DFT results

The etch step *NH + HF(g) → F (on 1 Ga) + *NH-H (HF splitting its H-F bond) on GaN(10-10) with all top-layer Ga and N atoms singly terminated by OH and H, respectively (0.99 nm² supercell) was studied in r2SCAN+rVV10, where its N-H distance at the transition state (a bond that the reaction forms) equals 1.18 Å, its fluorine–hydrogen separation in the transition state for the bond that breaks equals 1.24 Å and its lower bound on the imaginary frequency of the transition state equals 354 cm^-1.